TASK predicts that interstitial H near the interface of HfO2/SiO2 on Si(110) (0.6 Å into the Si from interface 1, the upper (110) face of Si against SiO2, bonded to 1 Si at charge +1, bonded to 1 Si at charge -1) (remark: one site in one model; shallow levels aren't counted; its depth differs with its charge) has a q(EF = E_VBM), Si of 1 e and a thermodynamically stable charge state for EF at the Si CBM of -1 e.